DFT results

According to DFT (LDA), polar orthorhombic (Pca21) HfO2 with Ce on 6.25% of the cation sites ((001) film at -1% biaxial strain, one quasi-random Hf30Ce2O64 cell, single domain, axis 1 the long one and 3 along the polarization as counted from fluorite) (remark: not checked against measurements) has a C11 of 445 GPa, a C22 of 416 GPa, a C33 of 414 GPa, a C23 of 153 GPa, a C13 of 150 GPa and a C12 of 194 GPa.

According to r2SCAN molecular dynamics, the recoil ejection of Al from the surface of bare α-Al2O3(0001) (kick 25° from the outward normal at a random open azimuth to the Al atom, which has 3 Al-O bonds to the surface and is outermost, 1.37 nm² cell at 0 K, one trajectory after a recoil of 18.42 eV) has a potential energy change ΔV at 52.48 fs along the trajectory of 13.86 eV and a potential energy change ΔV at 64.92 fs along the trajectory of 14.38 eV.

At the ωB97M-V//ωB97X-D3(BJ) level, the gas-phase ion-pair formation e⁻ + MoO(Me-amd) → MoO⁺ + Me-amd⁻ + e⁻ (Me-amd: N,N'-dimethylacetamidinato) (remark: not checked against measurements; a ground state's spin is unsure) shows a thermochemical threshold at 0 K of 10.45 eV.

According to DFT-PBEsol, calcium difluoride in Fm3̄m, cubic (fluorite lattice, pulled along [100], free to deform laterally and in shear) (remark: past the first instability in r2SCAN) has a true tensile stress σ at ε = 12.5% of 16.5 GPa, a true tensile stress σ at ε = 15% of 19.4 GPa, a true tensile stress σ at ε = 17.5% of 22.2 GPa, a true tensile stress σ at ε = 20% of 24.8 GPa, a true tensile stress σ at ε = 22.5% of 27.3 GPa and a true tensile stress σ at ε = 25% of 29.5 GPa.